{"compound": "CuPt₅", "space_group": "Cmmm, #65", "system": "(0 1 0) slab, slab thickness = 5.8 Å", "method": "r2SCAN", "density of states within about 0.2 eV of the Fermi level [states/eV per atom]": 1.232}
{"compound": "AlAgY", "space_group": "P6̄m2, #187", "method": "OFR2", "density of states within about 0.2 eV of the Fermi level [states/eV per atom]": 0.482}
{"compound": "GaRh₃", "space_group": "Pm3̄m, #221", "method": "AM05", "density of states within about 0.2 eV of the Fermi level [states/eV per atom]": 1.169, "mean Fermi velocity [10⁵ m/s]": 2.898}
{"compound": "RhIr₂", "space_group": "I4₁/amd, #141", "system": "(0 0 1) slab, slab thickness = 11.4 Å", "method": "PBEsol", "density of states within about 0.2 eV of the Fermi level [states/eV per atom]": 1.118}
{"compound": "Ga₃AuLa₃Ge₂", "space_group": "P6̄2m, #189", "system": "(101̄0) slab, slab thickness = 12.6 Å", "method": "r2SCAN", "density of states within about 0.2 eV of the Fermi level [states/eV per atom]": 0.381}
{"compound": "Ga₂Ni₃Sc", "space_group": "P6₃/mmc, #194", "system": "(101̄0) slab, slab thickness = 7.0 Å", "method": "r2SCAN", "density of states within about 0.2 eV of the Fermi level [states/eV per atom]": 0.766}
{"compound": "LaNiBN", "space_group": "P4/nmm", "system": "(100) surface, 7.4 Å film", "method": "r2SCAN", "remark": "doubtful", "density of states within about 0.2 eV of the Fermi level [states/eV per atom]": 0.464}
{"compound": "Cu₅Co₂", "space_group": "I4/mmm, #139", "system": "(1 1 0) slab, slab thickness = 8.8 Å", "method": "PBEsol", "density of states within about 0.2 eV of the Fermi level [states/eV per atom]": 0.646, "spin polarisation near the Fermi level [%]": -43.87, "largest spin moment on one atom [μB]": 1.803}